pseudomorphic Pt/MgO(100) with a clean substrate surface was studied in r2SCAN+rVV10, where its biaxial misfit strain (positive if stretched) (against its own fcc (100)) equals 6.9 %.
Within r2SCAN+rVV10, pseudomorphic Ir/ZrN(100) with a clean substrate surface is found to have a biaxial misfit strain (positive if stretched) (against its own fcc (100)) of 19.4 % and a biaxial misfit strain (positive if stretched) (against bcc (100) at the same volume per atom) of 6.4 %.
Within r2SCAN+rVV10, pseudomorphic Hf on V(100) is found to have a biaxial misfit strain (positive if stretched) (against fcc (100) at the same volume per atom) of -5.5 %.
pseudomorphic Zn on Hf(0001) was studied in r2SCAN+rVV10, where its biaxial misfit strain (positive if stretched) (against its own hcp (0001)) equals 22.8 % and its biaxial misfit strain (positive if stretched) (against fcc (111) at the same volume per atom) equals 17.2 %.
Within r2SCAN+rVV10, Ru lattice-matched in-plane to an Ag(100) substrate is found to have a biaxial misfit strain (positive if stretched) (against bcc (100) at the same volume per atom) of -3.6 %.
Within r2SCAN+rVV10, pseudomorphic Pd on Au(110) is found to have a biaxial misfit strain (positive if stretched) (against its own fcc (110)) of 5.4 %.
Within r2SCAN+rVV10, pseudomorphic Nb/TaC(100) with a clean substrate surface is found to have a biaxial misfit strain (positive if stretched) (against its own bcc (100)) of -4.4 %.
Within r2SCAN+rVV10, pseudomorphic Os on bare TiN(100) is found to have a biaxial misfit strain (positive if stretched) (against bcc (100) at the same volume per atom) of -1.4 %.
Within r2SCAN+rVV10, Re lattice-matched in-plane to an Ti(0001) substrate is found to have a biaxial misfit strain (positive if stretched) (against its own hcp (0001)) of 6.4 %.
Within r2SCAN+rVV10, Mo lattice-matched in-plane to an Fe(100) substrate is found to have a biaxial misfit strain (positive if stretched) (against its own bcc (100)) of -9.2 % and a biaxial misfit strain (positive if stretched) (against fcc (100) at the same volume per atom) of 1.9 %.
Within r2SCAN+rVV10, pseudomorphic Nb on Au(100) is found to have a biaxial misfit strain (positive if stretched) (against its own bcc (100)) of -12.0 % and a biaxial misfit strain (positive if stretched) (against fcc (100) at the same volume per atom) of -1.2 %.
Within r2SCAN+rVV10, Fe lattice-matched in-plane to an Pt(100) substrate is found to have a biaxial misfit strain (positive if stretched) (against its own bcc (100)) of -2.8 %.